Simulation summary

At the HSE06 (relaxed in HSE06) level, low-density amorphous InGaZnO4 (mass density 5.53 g/cm³) containing an O_i defect (at a site where it rests at charge 0 as a peroxide ion, with O bonded to Zn at 1.98 Å, In at 2.17 Å, and O bonded to Ga at 1.99 Å, Zn at 2.05 Å, In at 2.57 Å) (remark: a learned potential made the glass; not checked against measurements, and a related check on crystals missed; one site in one model) shows an E_CBM - E(0/-) of 0.58 eV, an E_CBM - E(-/2-) of 1.26 eV, an E(0/2-) - E_VBM of 1.79 eV, an E(0/-) - E_VBM of 2.13 eV and an E(-/2-) - E_VBM of 1.44 eV.